Relaxed structures from a DFT study of SiH3 adsorbed on Si-terminated CoSi2(111) precovered with 9.9 Cl per nm²

They can include metastable forms and reference structures, such as a clean host or a free molecule. Learned potentials proposed many of the starting structures, and made any amorphous part.

A slab (Cl11Co36H3Si73), relaxed in rev-vdW-DF2 with the first 54 atoms held:
123
Lattice="11.3475 0 0 -5.6737 9.8272 0 0 0 27.5" pbc="T T F"
Si 0 2.184 6
Si 3.783 2.184 6
Si 7.565 2.184 6
Si -1.891 5.46 6
Si 1.891 5.46 6
Si 5.674 5.46 6
Si -3.782 8.735 6
Si 0 8.735 6
Si 3.783 8.735 6
Co 1.891 1.092 6.772
Co 5.674 1.092 6.772
Co 9.456 1.092 6.772
Co 0 4.368 6.772
Co 3.783 4.368 6.772
Co 7.565 4.368 6.772
Co -1.891 7.643 6.772
Co 1.891 7.643 6.772
Co 5.674 7.643 6.772
Si 0 0 7.544
Si 3.783 0 7.544
Si 7.565 0 7.544
Si -1.891 3.276 7.544
Si 1.891 3.276 7.544
Si 5.674 3.276 7.544
Si -3.783 6.552 7.544
Si 0 6.552 7.544
Si 3.783 6.552 7.544
Si 1.891 1.092 9.088
Si 5.674 1.092 9.088
Si 9.456 1.092 9.088
Si 0 4.368 9.088
Si 3.783 4.368 9.088
Si 7.565 4.368 9.088
Si -1.891 7.643 9.088
Si 1.891 7.643 9.088
Si 5.674 7.643 9.088
Co 0 0 9.861
Co 3.783 0 9.861
Co 7.565 0 9.861
Co -1.891 3.276 9.861
Co 1.891 3.276 9.861
Co 5.674 3.276 9.861
Co -3.783 6.552 9.861
Co 0 6.552 9.861
Co 3.783 6.552 9.861
Si 0 2.184 10.633
Si 3.783 2.184 10.633
Si 7.565 2.184 10.633
Si -1.891 5.46 10.633
Si 1.891 5.46 10.633
Si 5.674 5.46 10.633
Si -3.782 8.735 10.633
Si 0 8.735 10.633
Si 3.783 8.735 10.633
Si 3.778 6.521 12.137
Si 5.681 9.806 12.139
Si 5.66 3.243 12.155
Si 1.851 3.273 12.154
Si 9.463 3.258 12.156
Si 7.564 6.501 12.15
Si -0.022 6.55 12.16
Si -1.878 9.807 12.15
Si 1.88 9.79 12.166
Co 1.843 5.479 12.897
Co 3.788 8.673 12.895
Co 7.552 2.139 13.015
Co -0.048 2.157 13.019
Co 3.73 2.172 13.02
Co 5.624 5.414 13.016
Co -3.793 8.679 12.996
Co -1.909 5.412 13.051
Co -0.001 8.728 13.083
Si 1.858 1.055 13.486
Si 9.451 1.001 13.591
Si 5.633 1.118 13.614
Si 7.538 4.335 13.566
Si 3.699 4.385 13.553
Si -1.881 7.617 13.564
Si 5.677 7.609 13.572
Si 0.046 4.358 13.705
Si 1.938 7.643 13.684
Si 2.086 5.691 15.212
Si 6.253 5.787 15.242
Si 4.253 8.813 15.16
Si 0.479 2.427 15.312
Si 8.217 2.437 15.255
Si 4.35 2.65 15.284
Si -1.259 5.819 15.298
Si -3.12 9.056 15.253
Si 0.735 9.198 15.276
Co 2.511 1.454 15.544
Co 8.188 4.671 15.675
Co 4.207 4.885 15.709
Co -1.137 8.048 15.685
Co 10.05 1.149 15.78
Co 6.216 1.582 15.778
Co 6.371 7.99 15.755
Co 0.382 4.478 16.008
Co 2.412 7.828 16.027
Si 0.733 0.358 16.629
Si 4.313 0.39 16.568
Si 2.442 3.528 16.62
Si 6.153 3.824 16.63
Si -3.01 6.897 16.608
Si -1.506 3.305 16.836
Si 3.715 6.479 17.307
Si 0.518 7.5 17.291
Si 3.101 9.701 17.254
Cl 7.095 1.148 17.813
Cl 5.607 7.433 17.816
Cl 0.282 5.454 18.029
Cl 4.117 0.531 18.611
Cl 0.946 0.449 18.678
Cl 2.519 3.252 18.662
Cl 6.126 3.999 18.706
Cl -2.836 7 18.679
Si -1.669 3.307 19.237
Cl 3.309 6.163 19.322
Cl 0.52 8.172 19.269
Cl 3.622 9.479 19.261
H 8.672 2.33 19.712
H -0.313 2.941 19.738
H -2.04 4.662 19.712

A slab (Cl11Co36H3Si73), relaxed in rev-vdW-DF2 with the first 54 atoms held:
123
Lattice="11.3475 0 0 -5.6737 9.8272 0 0 0 27.5" pbc="T T F"
Si 0 2.184 6
Si 3.783 2.184 6
Si 7.565 2.184 6
Si -1.891 5.46 6
Si 1.891 5.46 6
Si 5.674 5.46 6
Si -3.782 8.735 6
Si 0 8.735 6
Si 3.783 8.735 6
Co 1.891 1.092 6.772
Co 5.674 1.092 6.772
Co 9.456 1.092 6.772
Co 0 4.368 6.772
Co 3.783 4.368 6.772
Co 7.565 4.368 6.772
Co -1.891 7.643 6.772
Co 1.891 7.643 6.772
Co 5.674 7.643 6.772
Si 0 0 7.544
Si 3.783 0 7.544
Si 7.565 0 7.544
Si -1.891 3.276 7.544
Si 1.891 3.276 7.544
Si 5.674 3.276 7.544
Si -3.783 6.552 7.544
Si 0 6.552 7.544
Si 3.783 6.552 7.544
Si 1.891 1.092 9.088
Si 5.674 1.092 9.088
Si 9.456 1.092 9.088
Si 0 4.368 9.088
Si 3.783 4.368 9.088
Si 7.565 4.368 9.088
Si -1.891 7.643 9.088
Si 1.891 7.643 9.088
Si 5.674 7.643 9.088
Co 0 0 9.861
Co 3.783 0 9.861
Co 7.565 0 9.861
Co -1.891 3.276 9.861
Co 1.891 3.276 9.861
Co 5.674 3.276 9.861
Co -3.783 6.552 9.861
Co 0 6.552 9.861
Co 3.783 6.552 9.861
Si 0 2.184 10.633
Si 3.783 2.184 10.633
Si 7.565 2.184 10.633
Si -1.891 5.46 10.633
Si 1.891 5.46 10.633
Si 5.674 5.46 10.633
Si -3.782 8.735 10.633
Si 0 8.735 10.633
Si 3.783 8.735 10.633
Si 0.002 0.006 12.177
Si 3.8 0.002 12.168
Si 7.594 0.02 12.178
Si 5.663 3.249 12.179
Si -1.871 3.253 12.176
Si 1.904 3.271 12.181
Si 0.02 6.55 12.176
Si 3.788 6.533 12.179
Si 7.558 6.542 12.168
Co -1.884 5.431 12.923
Co 5.672 5.427 12.944
Co -3.781 8.752 12.928
Co 0.04 8.756 12.935
Co 0.022 2.179 12.988
Co 3.769 2.15 12.99
Co 7.575 2.206 12.993
Co 1.898 5.457 12.966
Co 3.799 8.711 12.951
Si -1.871 7.646 13.574
Si 5.684 1.103 13.733
Si 9.466 1.079 13.675
Si 0.012 4.361 13.733
Si 3.777 4.352 13.72
Si 7.571 4.39 13.74
Si 1.908 7.646 13.722
Si 5.695 7.622 13.684
Si 1.878 1.076 13.801
Si -1.895 5.439 15.172
Si 5.638 5.443 15.218
Si 3.875 8.633 15.227
Si -3.739 8.784 15.225
Si -0.024 8.787 15.208
Si 3.724 2.094 15.279
Si 0.011 2.217 15.296
Si 7.596 2.27 15.275
Si 1.903 5.471 15.255
Co -1.896 7.669 15.824
Co 9.464 1.069 15.932
Co 3.748 4.35 16.027
Co 5.788 7.566 15.986
Co 5.646 1.132 16.083
Co -0.031 4.429 16.071
Co 1.925 7.682 16.05
Co 7.622 4.571 16.156
Co 1.84 1.077 16.287
Si 7.594 0.022 16.446
Si 5.648 3.301 16.527
Si -0.082 6.634 16.487
Si 5.661 9.758 16.57
Si 1.917 3.227 16.734
Si 9.438 3.264 16.738
Si 3.811 6.557 16.752
Si -1.93 9.736 16.858
Si -2.929 6.497 17.364
Cl 6.746 0.817 18.235
Cl 3.726 3.547 18.218
Cl 6.63 4.166 18.226
Cl 0.774 4.3 18.243
Cl 0.913 7.412 18.208
Cl 6.641 7.372 18.161
Cl 4.288 9.789 18.235
Si 1.484 1.115 18.724
Cl 9.357 2.936 18.802
Cl 3.806 6.585 18.861
Cl -1.636 9.384 18.923
H 0.256 1.878 19.021
Cl -2.062 6.075 19.223
H -4.403 9.609 19.338
H 2.56 1.781 19.499

A slab (Cl11Co36H3Si73), relaxed in rev-vdW-DF2 with the first 54 atoms held:
123
Lattice="11.3475 0 0 -5.6737 9.8272 0 0 0 27.5" pbc="T T F"
Si 0 2.184 6
Si 3.783 2.184 6
Si 7.565 2.184 6
Si -1.891 5.46 6
Si 1.891 5.46 6
Si 5.674 5.46 6
Si -3.782 8.735 6
Si 0 8.735 6
Si 3.783 8.735 6
Co 1.891 1.092 6.772
Co 5.674 1.092 6.772
Co 9.456 1.092 6.772
Co 0 4.368 6.772
Co 3.783 4.368 6.772
Co 7.565 4.368 6.772
Co -1.891 7.643 6.772
Co 1.891 7.643 6.772
Co 5.674 7.643 6.772
Si 0 0 7.544
Si 3.783 0 7.544
Si 7.565 0 7.544
Si -1.891 3.276 7.544
Si 1.891 3.276 7.544
Si 5.674 3.276 7.544
Si -3.783 6.552 7.544
Si 0 6.552 7.544
Si 3.783 6.552 7.544
Si 1.891 1.092 9.088
Si 5.674 1.092 9.088
Si 9.456 1.092 9.088
Si 0 4.368 9.088
Si 3.783 4.368 9.088
Si 7.565 4.368 9.088
Si -1.891 7.643 9.088
Si 1.891 7.643 9.088
Si 5.674 7.643 9.088
Co 0 0 9.861
Co 3.783 0 9.861
Co 7.565 0 9.861
Co -1.891 3.276 9.861
Co 1.891 3.276 9.861
Co 5.674 3.276 9.861
Co -3.783 6.552 9.861
Co 0 6.552 9.861
Co 3.783 6.552 9.861
Si 0 2.184 10.633
Si 3.783 2.184 10.633
Si 7.565 2.184 10.633
Si -1.891 5.46 10.633
Si 1.891 5.46 10.633
Si 5.674 5.46 10.633
Si -3.782 8.735 10.633
Si 0 8.735 10.633
Si 3.783 8.735 10.633
Si 3.833 0.018 12.187
Si -1.863 3.268 12.163
Si 1.904 3.296 12.175
Si 5.71 3.265 12.167
Si -3.77 6.531 12.172
Si 3.788 6.529 12.178
Si -0.006 6.571 12.177
Si -5.646 9.791 12.173
Si 1.928 9.781 12.183
Co 0.03 2.169 12.916
Co 7.597 2.161 12.911
Co -3.748 8.733 12.945
Co 3.801 2.226 12.958
Co -1.9 5.444 12.977
Co 5.691 5.435 12.963
Co 1.837 5.482 12.95
Co 3.83 8.674 13
Co 0.038 8.76 13.044
Si 1.917 1.092 13.601
Si 9.495 1.064 13.603
Si -1.883 7.641 13.621
Si 5.675 1.16 13.732
Si -0.034 4.31 13.728
Si 7.567 4.331 13.709
Si 3.748 4.419 13.677
Si 1.919 7.64 13.786
Si 5.774 7.62 13.758
Si 7.708 2.021 15.19
Si 0.015 2.072 15.24
Si 1.578 5.504 15.234
Si 3.81 2.416 15.273
Si -1.896 5.339 15.297
Si 5.72 5.459 15.263
Si 3.936 8.431 15.301
Si -3.598 8.673 15.288
Si 0.299 8.998 15.339
Co 9.519 0.815 15.849
Co 2.022 1.093 15.817
Co -1.535 7.655 15.861
Co 5.69 1.464 16.045
Co -0.091 4.149 16.038
Co 7.498 4.167 15.975
Co 3.58 4.786 15.962
Co 5.953 7.568 16.071
Co 1.985 7.559 16.174
Si 3.917 0.015 16.591
Si -5.543 9.805 16.638
Si 9.426 2.946 16.72
Si 1.953 3.298 16.657
Si -3.434 6.543 16.734
Si 5.336 3.631 16.865
Si 0.118 7.178 17.44
Si 2.573 9.473 17.379
Si 3.122 6.238 17.741
Cl 6.561 0.89 18.024
Cl -0.111 5.105 18.078
Cl 5.12 7.086 18.165
Cl 3.537 0.038 18.625
Cl 0.389 0.376 18.652
Cl 2.226 2.995 18.71
Cl 9.096 2.946 18.776
Cl -3.208 6.366 18.795
Cl 5.692 3.789 18.905
Cl 0.097 7.821 19.436
Cl 3.148 9.325 19.387
Si 2.739 5.812 20.105
H 1.407 5.251 20.439
H 3.812 4.862 20.508
H 2.955 7.082 20.847

A slab (Cl11Co36H3Si73), relaxed in rev-vdW-DF2 with the first 54 atoms held:
123
Lattice="11.3475 0 0 -5.6737 9.8272 0 0 0 27.5" pbc="T T F"
Si 0 2.184 6
Si 3.783 2.184 6
Si 7.565 2.184 6
Si -1.891 5.46 6
Si 1.891 5.46 6
Si 5.674 5.46 6
Si -3.782 8.735 6
Si 0 8.735 6
Si 3.783 8.735 6
Co 1.891 1.092 6.772
Co 5.674 1.092 6.772
Co 9.456 1.092 6.772
Co 0 4.368 6.772
Co 3.783 4.368 6.772
Co 7.565 4.368 6.772
Co -1.891 7.643 6.772
Co 1.891 7.643 6.772
Co 5.674 7.643 6.772
Si 0 0 7.544
Si 3.783 0 7.544
Si 7.565 0 7.544
Si -1.891 3.276 7.544
Si 1.891 3.276 7.544
Si 5.674 3.276 7.544
Si -3.783 6.552 7.544
Si 0 6.552 7.544
Si 3.783 6.552 7.544
Si 1.891 1.092 9.088
Si 5.674 1.092 9.088
Si 9.456 1.092 9.088
Si 0 4.368 9.088
Si 3.783 4.368 9.088
Si 7.565 4.368 9.088
Si -1.891 7.643 9.088
Si 1.891 7.643 9.088
Si 5.674 7.643 9.088
Co 0 0 9.861
Co 3.783 0 9.861
Co 7.565 0 9.861
Co -1.891 3.276 9.861
Co 1.891 3.276 9.861
Co 5.674 3.276 9.861
Co -3.783 6.552 9.861
Co 0 6.552 9.861
Co 3.783 6.552 9.861
Si 0 2.184 10.633
Si 3.783 2.184 10.633
Si 7.565 2.184 10.633
Si -1.891 5.46 10.633
Si 1.891 5.46 10.633
Si 5.674 5.46 10.633
Si -3.782 8.735 10.633
Si 0 8.735 10.633
Si 3.783 8.735 10.633
Si 5.697 3.242 12.163
Si -1.851 3.264 12.184
Si 1.905 3.256 12.179
Si -3.741 6.547 12.167
Si 0.029 6.546 12.185
Si 3.775 6.536 12.167
Si -5.659 9.825 12.179
Si -1.868 9.814 12.181
Si 1.908 9.801 12.181
Co 7.591 2.153 12.917
Co 5.688 5.446 12.918
Co 0.014 8.73 12.93
Co 0.017 2.178 13.008
Co 3.82 2.166 12.993
Co 1.879 5.439 12.984
Co -1.849 5.464 12.956
Co -3.757 8.719 12.989
Co 3.785 8.721 12.959
Si 1.912 1.086 13.63
Si 7.588 4.349 13.577
Si 3.786 4.367 13.607
Si 5.671 7.634 13.584
Si 5.705 1.076 13.745
Si 9.472 1.07 13.727
Si 1.901 7.629 13.733
Si 0.007 4.348 13.795
Si -1.858 7.644 13.754
Si 7.601 2.171 15.21
Si 5.704 5.459 15.241
Si 0.024 8.747 15.215
Si 3.91 2.126 15.341
Si -1.852 5.506 15.275
Si 1.826 5.485 15.328
Si -3.656 8.693 15.344
Si 3.714 8.709 15.309
Si -0.042 2.19 15.361
Co 3.774 4.363 15.819
Co 7.593 4.375 15.8
Co 5.722 7.663 15.792
Co 1.907 1.093 15.851
Co 1.84 7.636 16.027
Co 9.415 1.026 16.076
Co 5.818 1.053 16.064
Co -0.06 4.348 16.127
Co -1.75 7.637 16.113
Si 9.335 3.233 16.635
Si 1.928 3.26 16.645
Si 5.703 3.372 16.646
Si 3.85 6.541 16.563
Si -5.657 9.804 16.638
Si 3.799 0.017 16.721
Si -3.747 6.531 16.662
Si -0.817 7.172 18.107
Cl 6.565 0.85 18.231
Si 8.742 0.866 18.207
Cl 1.318 7.675 18.217
Cl -0.291 5.085 18.311
Cl 4.138 6.616 18.622
Cl 2.105 3.239 18.724
Cl 5.458 3.664 18.694
Cl 7.43 6.414 18.741
Cl -5.325 9.725 18.723
Cl 3.562 0.38 18.759
Cl 8.953 3.004 18.972
Cl -1.153 7.468 20.149
Si 8.972 0.057 20.442
H 3.537 8.427 20.579
H 7.654 0.418 21.052
H 10.053 0.846 21.096

A slab (Cl11Co36H3Si73), relaxed in rev-vdW-DF2 with the first 54 atoms held:
123
Lattice="11.3475 0 0 -5.6737 9.8272 0 0 0 27.5" pbc="T T F"
Si 0 2.184 6
Si 3.783 2.184 6
Si 7.565 2.184 6
Si -1.891 5.46 6
Si 1.891 5.46 6
Si 5.674 5.46 6
Si -3.782 8.735 6
Si 0 8.735 6
Si 3.783 8.735 6
Co 1.891 1.092 6.772
Co 5.674 1.092 6.772
Co 9.456 1.092 6.772
Co 0 4.368 6.772
Co 3.783 4.368 6.772
Co 7.565 4.368 6.772
Co -1.891 7.643 6.772
Co 1.891 7.643 6.772
Co 5.674 7.643 6.772
Si 0 0 7.544
Si 3.783 0 7.544
Si 7.565 0 7.544
Si -1.891 3.276 7.544
Si 1.891 3.276 7.544
Si 5.674 3.276 7.544
Si -3.783 6.552 7.544
Si 0 6.552 7.544
Si 3.783 6.552 7.544
Si 1.891 1.092 9.088
Si 5.674 1.092 9.088
Si 9.456 1.092 9.088
Si 0 4.368 9.088
Si 3.783 4.368 9.088
Si 7.565 4.368 9.088
Si -1.891 7.643 9.088
Si 1.891 7.643 9.088
Si 5.674 7.643 9.088
Co 0 0 9.861
Co 3.783 0 9.861
Co 7.565 0 9.861
Co -1.891 3.276 9.861
Co 1.891 3.276 9.861
Co 5.674 3.276 9.861
Co -3.783 6.552 9.861
Co 0 6.552 9.861
Co 3.783 6.552 9.861
Si 0 2.184 10.633
Si 3.783 2.184 10.633
Si 7.565 2.184 10.633
Si -1.891 5.46 10.633
Si 1.891 5.46 10.633
Si 5.674 5.46 10.633
Si -3.782 8.735 10.633
Si 0 8.735 10.633
Si 3.783 8.735 10.633
Si 0.005 0.005 12.179
Si 3.795 0.003 12.166
Si 1.902 3.273 12.178
Si 5.682 3.278 12.17
Si 9.449 3.27 12.175
Si -0.001 6.542 12.172
Si 3.785 6.555 12.181
Si 7.547 6.576 12.177
Si 1.898 9.791 12.173
Co 7.571 2.138 12.932
Co -1.915 5.466 12.933
Co -0.003 2.189 12.961
Co 3.805 2.188 12.955
Co 1.898 5.455 12.967
Co 5.665 5.466 12.971
Co 0.004 8.709 12.959
Co 3.802 8.73 12.984
Co -3.77 8.769 12.957
Si 1.896 1.126 13.721
Si 5.668 1.068 13.697
Si 9.471 1.08 13.741
Si 7.542 4.347 13.657
Si -0.011 4.386 13.673
Si 3.784 4.375 13.74
Si -1.911 7.641 13.719
Si 1.913 7.639 13.723
Si 5.698 7.639 13.729
Si 7.554 2.078 15.173
Si 3.783 2.197 15.213
Si -0.007 2.27 15.238
Si -2.039 5.464 15.192
Si -0.001 8.717 15.211
Si -3.768 8.814 15.214
Si 1.897 5.453 15.257
Si 5.647 5.493 15.281
Si 3.833 8.71 15.275
Co 7.495 4.277 15.943
Co -0.101 4.444 15.96
Co 5.634 1.016 16.051
Co 1.873 1.25 16.067
Co 3.731 4.377 16.077
Co -1.986 7.609 16.077
Co 1.944 7.666 16.063
Co 5.765 7.659 16.059
Co 9.466 1.1 16.171
Si -0.042 6.58 16.417
Si 0.024 0.103 16.529
Si 5.658 3.173 16.54
Si 9.38 3.249 16.545
Si 1.955 9.818 16.627
Si 3.753 0.004 16.66
Si 1.758 3.458 16.797
Si 7.534 6.391 16.794
Si 3.842 6.578 16.782
Cl 7.369 3.389 18.076
Cl 2.679 1.068 18.242
Cl 4.48 3.746 18.208
Cl -1.124 4.374 18.168
Cl 1.035 7.007 18.191
Cl 6.076 8.677 18.179
Cl 6.373 0.469 18.324
Cl -1.758 8.226 18.265
Si 9.654 1.036 18.582
Cl 1.629 3.756 18.906
Cl 7.431 6.196 18.905
Cl 3.915 6.662 18.893
H -0.295 1.361 19.014
H 3.623 9.51 19.102
H 8.822 1.978 19.375

A slab (Cl11Co36Si72), relaxed in rev-vdW-DF2 with the first 54 atoms held:
119
Lattice="11.3475 0 0 -5.6737 9.8272 0 0 0 27.5" pbc="T T F"
Si 0 2.184 6
Si 3.783 2.184 6
Si 7.565 2.184 6
Si -1.891 5.46 6
Si 1.891 5.46 6
Si 5.674 5.46 6
Si -3.782 8.735 6
Si 0 8.735 6
Si 3.783 8.735 6
Co 1.891 1.092 6.772
Co 5.674 1.092 6.772
Co 9.456 1.092 6.772
Co 0 4.368 6.772
Co 3.783 4.368 6.772
Co 7.565 4.368 6.772
Co -1.891 7.643 6.772
Co 1.891 7.643 6.772
Co 5.674 7.643 6.772
Si 0 0 7.544
Si 3.783 0 7.544
Si 7.565 0 7.544
Si -1.891 3.276 7.544
Si 1.891 3.276 7.544
Si 5.674 3.276 7.544
Si -3.783 6.552 7.544
Si 0 6.552 7.544
Si 3.783 6.552 7.544
Si 1.891 1.092 9.088
Si 5.674 1.092 9.088
Si 9.456 1.092 9.088
Si 0 4.368 9.088
Si 3.783 4.368 9.088
Si 7.565 4.368 9.088
Si -1.891 7.643 9.088
Si 1.891 7.643 9.088
Si 5.674 7.643 9.088
Co 0 0 9.861
Co 3.783 0 9.861
Co 7.565 0 9.861
Co -1.891 3.276 9.861
Co 1.891 3.276 9.861
Co 5.674 3.276 9.861
Co -3.783 6.552 9.861
Co 0 6.552 9.861
Co 3.783 6.552 9.861
Si 0 2.184 10.633
Si 3.783 2.184 10.633
Si 7.565 2.184 10.633
Si -1.891 5.46 10.633
Si 1.891 5.46 10.633
Si 5.674 5.46 10.633
Si -3.782 8.735 10.633
Si 0 8.735 10.633
Si 3.783 8.735 10.633
Si 3.809 0.005 12.178
Si -1.875 3.282 12.171
Si 1.881 3.273 12.187
Si 5.689 3.261 12.177
Si -3.769 6.542 12.176
Si 3.786 6.486 12.188
Si 0.028 6.57 12.177
Si -5.657 9.799 12.174
Si 1.945 9.81 12.168
Co 7.589 2.178 12.944
Co -1.865 5.48 12.932
Co 3.832 8.655 12.934
Co 0.055 8.775 12.937
Co -0.02 2.154 12.952
Co 3.786 2.195 12.961
Co 1.861 5.441 12.98
Co 5.685 5.426 12.982
Co -3.766 8.726 12.981
Si 9.444 1.031 13.648
Si 1.892 1.102 13.613
Si 5.671 1.139 13.729
Si -0.03 4.321 13.738
Si 3.762 4.375 13.741
Si 7.604 4.364 13.65
Si 1.901 7.625 13.732
Si -1.842 7.678 13.669
Si 5.744 7.596 13.758
Si -1.754 5.67 15.231
Si 3.896 8.525 15.186
Si 0.125 8.883 15.21
Si -0.222 2.037 15.263
Si 3.789 2.175 15.28
Si 7.567 2.192 15.255
Si 5.749 5.423 15.292
Si 1.705 5.512 15.295
Si -3.74 8.703 15.34
Co 1.8 1.103 15.833
Co 7.819 4.389 15.894
Co -1.712 7.799 15.943
Co 9.228 0.758 15.952
Co 5.669 1.197 16.044
Co 3.736 4.392 16.02
Co -0.25 4.162 16.054
Co 5.792 7.561 16.119
Co 1.903 7.762 16.1
Si 1.765 3.249 16.464
Si 3.699 6.538 16.634
Si 3.715 0.085 16.736
Si 5.779 3.423 16.68
Si 5.603 9.81 16.678
Si -3.528 6.598 16.759
Si 9.336 2.85 16.885
Si 0.025 7.308 17.413
Si 2.435 9.426 17.603
Cl -0.145 5.203 18.048
Cl 6.433 0.823 18.173
Cl 2.76 3.79 18.274
Cl 4.986 6.996 18.276
Cl 0.272 0.481 18.671
Cl 5.923 3.819 18.725
Cl 3.407 0.426 18.766
Cl -3.285 6.523 18.829
Cl 9.18 2.902 18.957
Cl -0.097 7.849 19.441
Cl 3.026 9.12 19.573
